DFT results

When B3GeO7Rb (Pna2_1, #33) is calculated with r²SCAN, the shear modulus G is 23 GPa and the Young's modulus is 56 GPa.
When Ta3ZnSi5 (C2) is calculated with LDA, the calculated density is 9.69 g/cm3, the ΔE vs. competing phases is 74 meV/atom and the DOS at the Fermi level is 0.27 per eV per atom.
We ran r2SCAN+rVV10 on the CaMgO12Pb2Te2 (100) surface (Cmm2, #35) and found that its electron affinity Eea calculated with a semilocal XC functional is 6.91 eV and its semilocal ionization energy is 7.69 eV.
When the CuHgTi2 (001) surface (P4/nmm, #129) (slab: large) is calculated with the study of adsorption in BEEF-vdW (on RPBE's structures), the BEEF-vdW ensemble uncertainty in the F adsorption energy is 0.23 eV.
When CuK2Ni4Sn3 (I4/mmm, #139) is calculated with r2SCAN+rVV10, the net magnetization is 0.00 μ_B/atom.
When CdCs2Te2 (Ibam, #72) is calculated with r2SCAN+rVV10, the shear modulus G is 5 GPa and the Young's modulus is 13 GPa.
We ran r²SCAN on AlPt2Sc (Fm-3m, #225) and found that its average volume per atom is 16.0 Å^3/atom.
When Au2Bi3Na3Ni (P-62m, #189) is calculated with r²SCAN, the shear modulus G is 22 GPa and the Young's modulus is 57 GPa.
We ran r2SCAN+rVV10 on a silver interstitial in In10MgSe6SnTe12 (P1, #1) (remark: may include the filling of a band) and found that its Ag binding energy (one added atom) is -0.05 eV.
When K2S4Se (C2, #5) is calculated with a fit to the RPA's screening (on r2SCAN's bands), the inverse screening radius is 1.17 Å⁻¹.
When Ag2As3O12TlZn2 (C2/c, #15) is calculated with HSE06, the calculated minimum vertical gap between the valence and conduction bands is 1.71 eV and the calculated Eg^SOC is 1.61 eV.
We ran r²SCAN on Ag2GeO3 (Cmc21) and found that its calculated density is 6.36 g/cm3, its ΔE vs. competing phases is 55 meV/atom and its cohesive energy of the solid is 3.96 eV atom⁻¹.
We ran r2SCAN+rVV10 on ZnReSbO7 (P-3) and found that its bulk elastic modulus is 60 GPa.
We ran r2SCAN+rVV10 on Lu2S2Se (P3_121, #152) and found that its average volume per atom is 24.5 Å^3/atom.
When GeSi2O6 (Pnma) is calculated with r2SCAN+rVV10 (remark: or more), the maximum eigenvalue of the hole effective-mass tensor is 50 m0.
We ran HSEsol on Mg31S8SiTe24 (Cmm2, #35) and found that its E_form is -1.07 eV atom⁻¹.
We ran r²SCAN on LiReO3 (Pnna) and found that its average volume per atom is 9.7 Å^3/atom.
When O12Pb3TiZr2 (Pc, #7) is calculated with r2SCAN+rVV10, the average volume per atom is 12.5 Å^3/atom.
When Mo24Si47 (C2, #5) (NSP calculation) is calculated with r²SCAN, the E_form is -0.43 eV atom⁻¹.
We ran r²SCAN on thortveitite-type O7V2Zn2 and found that its self-trapped hole level depth is 1.73 eV, its self-trapping energy for holes is 0.33 eV and its STH level depth on oxygen is 1.73 eV.
We ran r2SCAN+rVV10 on As2C8Hf7Nb2 (P-3m1, #164) and found that its calculated density is 11.05 g/cm3, its ΔE vs. competing phases is 70 meV/atom, its cohesive energy of the solid is 7.68 eV atom⁻¹ and its DOS at the Fermi level is 0.37 per eV per atom.
When PbTa2N2Cl6 (C2/m) is calculated with the study of doping limits (r2SCAN+rVV10, against HSE06's band edges), the upper limit of the Fermi level under n-type doping, measured down from the CBM is 0.70 eV.
We ran evGW0 on Na3In2(PO4)3 (C2/c) and found that its calculated bandgap is 7.14 eV.
We ran r2SCAN+U on K2V(PO4)2 (P-3) and found that its shear modulus G is 26 GPa and its Young's modulus is 68 GPa.